First-principles data

barium calcium silicide BaCaSi (Pnma, No. 62) / DFT-HSE06 / computed minimum direct energy gap 0.671 eV
Hf3SSe9Zr2 (P3m1, No. 156), point defect Bi(Se) (site 1 of 9), 1 out of 36 / optPBE-vdW (remark: doubtful: it includes the strain energy of another functional's geometry) / energy of substitution 2.5 eV
ScCu5Sn2 (P4/mmm), Nb substituting for Sc, 1 in 4 / vdW-DF2 / DOS near EF (about ±0.4 eV) 0.306 states/eV per atom
chalcopyrite cadmium germanium diphosphide, point defect Sn(P), 1 out of 16 / PBEsol+D3 (remark: doubtful) / total spin magnetic moment of the cell 0.087 μB / highest spin magnetic moment among all atomic sites 0.032 μB